Simulation summary

At the MS2 level, Mg₂AlNbO₆ (R3, no. 146) (remark: doubtful: it includes the strain energy of another functional's geometry) shows a ΔHf of -2.9 eV per atom.
At the PW91 level, a neutral Ga-on-Cu antisite in chalcopyrite CuGaSe2 (I-42d) (32-atom cell, from the pure elements) (remark: doubtful: it includes the strain energy of another functional's geometry) shows an E_f of 1.8 eV.
At the PW91 level, the L12 Ni₃Mn(111) surface (6.1 Å film) (remark: doubtful: it includes the strain energy of another functional's geometry) shows a surface energy σ of 2.4 J m⁻².
At the LDA level, neutral V_Al (site 3 of 4) in kyanite (Al₂SiO₅) (P-1, no. 2) (32-atom cell) shows a cell spin magnetic moment of 3 μB and a largest single-site spin moment (m_max) of 0.304 μB.
At the PBE0@PBE level, zirconium germanate (ZrGeO₄) (I4₁/a, no. 88) shows a theoretical minimum direct energy gap of 6.883 eV.
At the PBE+D3(BJ) level, the In₃Al₂AsSb₄(11-20) surface (R3m, no. 160) (8.9 Å film) shows a theoretical band gap of 0.8 eV.
At the HSE06@PBE level, In₃Se₂S (Cm, no. 8) shows a theoretical band gap of 1.2 eV.
According to PET-OMat-S (machine-learned potential), InGaAlN₃ (P3m1, no. 156) (remark: without LO-TO splitting) has a maximum zone-center phonon frequency (no LO-TO splitting) of 725 1/cm.
According to PBE, TiNbGe₄ (Amm2, no. 38) has a N(E) within ~0.2 eV of EF of 0.565 states/eV per atom.
According to PBE, Cl_S in cobalt antimony sulfide (CoSbS) (P2₁3, no. 198) (1 in 8) (remark: doubtful: it includes the strain energy of another functional's geometry) has a ΔE_sub of 1.0 eV.
At the PBE+D3(BJ) level, a sheet of PdTa2S3Se3 (Cm) (1 layer) shows a cleavage energy of 0.5 J m⁻².
According to PBEsol, the PtCu₆(100) surface (C2/m, no. 12) (12.9 Å film) has a work function of 4.7 eV.
According to r2SCAN, the CsCl-type PdCu(110) surface (6.3 Å film) (remark: doubtful) has a N(E) within ~0.2 eV of EF of 0.672 states/eV per atom.
At the PBEsol level, Al substituting for Mg in MgZnO2 (R3m) (14.3% Al) shows a lattice parameter along the a axis of 3.234 Å, a unit-cell parameter c of 15.68 Å, a mean dopant–neighbour distance over the 4 closest atoms of 1.800 Å and a lattice volume change on a per-atom basis of 0.046 %.
According to r2SCAN, a neutral S vacancy in Pb2SSe (R-3m) (28-atom cell, from the pure elements) has an E_f of 2.5 eV.
According to revPBE, the B₂NP(11-20) surface (P3m1, no. 156) (8.6 Å film) (remark: doubtful: it includes the strain energy of another functional's geometry) has a surface energy σ of -0.2 J m⁻².